Computed values

Au1 Ba2 P1 (110) surface (Fm-3m), 8.3 Å film; MS1; ionization potential: 2.93 eV
Mo4 S5 Se2 Te1 (Pm), sheet, 3 layers; HSE06+D3 (remark: doubtful); ionization potential: 4.60 eV
Al1 B1 In1 P3 (010) surface (Imm2), 7.4 Å film; HSE; ionization potential: 5.01 eV
Br4 Cs1 Ga1 (100) surface (Pnma), 12.2 Å film; HSE; ionization potential: 7.65 eV
Bi1 K1 Se2 (11-20) surface (R3m), 8.4 Å film; GGA-PBEsol; ionization potential: 4.53 eV
K2CuCoH6, (11-20) film, about 11 Å thick (on the ordered crystal's own axes); GGA-PBEsol; ionization potential: 3.05 eV
BeHg4Te5, (010) film, about 9 Å thick (on the ordered crystal's own axes), with Se for the outermost Te; GGA-PBEsol; ionization potential: 5.24 eV
Ba4PbAt4, (001) film, about 11 Å thick (on the ordered crystal's own axes), with Br for the outermost At; HSE; ionization potential: 2.92 eV
Cd1 Hg1 S2, (100) film, about 10 Å thick ({110} on the underlying cubic axes), with Se for the outermost S; TASK; ionization potential: 5.68 eV
Mo1 Pt1 S6 Sn1 (P312), sheet, 3 layers; HSE12s (remark: doubtful: the cells may differ in a second way, such as a distortion that only some of them made, so their differences needn't come from the stated change); ionization potential: 5.97 eV
Mg2 S4 Se1 Zn3 (100) surface (I-4m2), 5.8 Å film; HSE12; ionization potential: 6.57 eV
O1 Si1 Sr3 (001) surface (Pnma), 3.5 Å film; HSE; ionization potential: 2.66 eV
Cl1 I1 Zr1 (C2/m), sheet, 2 layers; LDA; ionization potential: 4.13 eV
Al5 As1 P2 Sb2 (100) surface (Imm2), 8.2 Å film; r²SCAN; ionization potential: 5.53 eV
Hf1 Pt1 Se2 Te2, sheet; r²SCAN (remark: doubtful); ionization potential: 5.10 eV
NbVO5 (P21/m), (010) surface, 9.2 Å film; HISS; ionization potential: 8.33 eV
Cd2 Mg1 Se3 (11-20) surface (P-3m1), 7.9 Å film; MS0; ionization potential: 5.24 eV
Bi2SbGaTe6, sheet; r²SCAN; ionization potential: 5.23 eV
Al1 In1 Se3, sheet; MS1 (remark: doubtful); ionization potential: 6.41 eV
Ga1 I4 Na3 (100) surface (I4/mmm), 6.4 Å film; GGA-PBEsol; ionization potential: 4.92 eV
Cs2MoOCl5 (I4mm), (100) surface, 7.2 Å film; r²SCAN; ionization potential: 5.97 eV
Na1 Rb1 S1 (100) surface (P4/nmm), 4.7 Å film; SCAN; ionization potential: 2.70 eV
Ge1 Si3 (100) surface (P-4m2), 5.8 Å film, hydrogen-capped; r²SCAN; ionization potential: 4.91 eV
Pt2 Se6 Sn1 (P-31m), sheet, 2 layers; LDA; ionization potential: 5.81 eV
Bi1 F6 Rb1 (11-20) surface (R-3), 7.8 Å film; r2SCAN+SOC; ionization potential: 10.26 eV
VNbO4 (Pbcn), (010) surface, 5.7 Å film; r²SCAN; ionization potential: 4.74 eV
Cd3 S5 Zn2 (100) surface (Imm2), 5.9 Å film; GGA-PBEsol; ionization potential: 5.90 eV
Sr1 Te1 (10-10) surface (P6_3/mmc), 8.0 Å film; GGA-PBEsol; ionization potential: 5.12 eV
In1 N1 Sr1 (100) surface (P4/nmm), 3.8 Å film; r2SCAN+D3(BJ)-ATM; ionization potential: 2.81 eV
LiBC (P63/mmc), (11-20) surface, 6.9 Å film; revTPSS; ionization potential: 4.44 eV
O6 S2 Sr1, chlorine replacing sulfur in a sheet, 7.14% Cl; GGA-PBEsol; ionization potential: 5.93 eV
Cl2 Cu1 Li4 N1 (010) surface (Immm), 14.7 Å film; r²SCAN; ionization potential: 1.61 eV